Calculated properties

Hf₄CuC₃ (P6₃/mmc); r2SCAN; number of 5d electrons per hafnium atom in filled states 2.9; number of 3d electrons per copper atom in filled states 9.6; normalized first moment of the occupied Cu 3d projected density of states about E_F -3.31 eV; number of 2p electrons per carbon atom in filled states 3.3; normalized first moment of the occupied C 2p projected density of states about E_F -3.24 eV
Ba₂PtBi₃ (Fmmm); r²SCAN+rVV10; 5d-projected local density of states at the Fermi level per eV per barium atom 0.37; 5d-projected local density of states at the Fermi level per eV per platinum atom 0.29; 6s-projected local density of states at the Fermi level per eV per bismuth atom 0.035; 6p-projected local density of states at the Fermi level per eV per bismuth atom 0.57
BaCrS₃ (P6₃/mmc); r2SCAN; shortest Cr–S distance 2.36 Å; shortest Ba–S distance 3.36 Å
Ba₂Co₂Ge₂C (P-1); r2SCAN; optical dielectric constant (real part, 633 nm) 1.1; optical dielectric constant (imaginary part, 633 nm) 12
Mg₂TiPt₉ (P4/mmm); r2SCAN; total DOS at the Fermi energy calculated with SOC 0.78 per eV per atom; spin-orbit-corrected cohesive energy E_coh 5.26 eV/atom
Ag₃CuS₂ (R-3m); r²SCAN+rVV10; mean Ag Bader volume 25.1 Å³; mean Cu Bader volume 20.9 Å³; mean S Bader volume 23.1 Å³
CuHg2F8 (C2/m); r2SCAN; 3d-projected local density of states at the Fermi level per eV per copper atom 0.30; 5d-projected local density of states at the Fermi level per eV per mercury atom 0.20; 2p-projected local density of states at the Fermi level per eV per fluorine atom 0.17
filled skutterudite LaOs₄P₁₂; r2SCAN; small-sphere absorption in water over the 400–700 nm range 5.0 μm²/μm³; small-sphere absorption in water over the 700–1350 nm range 1.7 μm²/μm³